formula	case	theory	remark	molecular adsorption energy (negative if bound) [eV]
pristine Ru(0001)	tricarbonyl(trimethylenemethane)ruthenium adsorbed on a full inhibitor layer of acetylacetone (enol) (bound by Hacac → C5H7O2* + ½ H2; 2.5 per nm²), A = 1.57 nm² per cell	r²SCAN+rVV10	not checked against measurements	-0.61
pristine Mo(110)	MoO2Cl2 adsorbed on a full inhibitor layer of butanal (bound by butanal → C4H7O* + ½ H2; 5.9 per nm²), less one molecule per cell,, A = 1.54 nm² per cell	rev-vdW-DF2//r²SCAN+rVV10	not checked against measurements; the adsorbed precursor is ionized, so this holds only at about one per cell	-0.64
pristine W(110)	H2 adsorbed on a full inhibitor layer of butylphosphonic acid (bound by BuPO3H2 → PC4H10O3* + ½ H2; 5.4 per nm²), A = 1.48 nm² per cell	RPBE//r²SCAN+rVV10	r2SCAN+rVV10 missed its lab check on layers' densities and losses	0.41
hydroxylated monoclinic ZrO2(-111), with 4.5 bridging OH per nm²	tricarbonyl(trimethylenemethane)ruthenium adsorbed on a full inhibitor layer of bis(dimethylamino)dimethylsilane (bound by SiMe2(NMe2)2 + H* → SiC4H12N* + C2H7N; 2.3 per nm²), less one molecule per cell,, 1.33 nm² cell	ωB97M-V//r²SCAN+rVV10	not checked against measurements	-1.08